DFT-HSE06 run on Nb2PtNi (P4/mmm) finished: density of states within about 0.4 eV of the Fermi level = 0.506 states/eV per atom
DFT-HSE06 run on Zr4CuC2N (R-3m) finished: density of states within about 0.4 eV of the Fermi level = 0.390 states/eV per atom
MS0 run on SbAs3Te3 (Cm) finished: density of states within about 0.4 eV of the Fermi level = 0.169 states/eV per atom
DFT-PBEsol run on triclinic cupric tungstate, substitutional Mn on the Cu site, 1 in 4 (remark: not the ground state) finished: density of states within about 0.4 eV of the Fermi level = 0.224 states/eV per atom, spin polarisation near the Fermi level = -52.07 %, net spin moment of the cell = 6 μB, largest spin moment on one atom = 3.257 μB